DFT results

According to LAK, HfZr3CN3 in P3m1 (remark: doubtful: it includes the strain energy of another functional's geometry) has a formation energy per atom of -1.54 eV/atom.
At the PBE level, LaGaSe3 in R3c shows a formation energy per atom of -1.16 eV/atom.